formula; space group; functional; net spin moment [μB per atom]
RePb2O4F3; P1; r2SCAN+rVV10; 0.00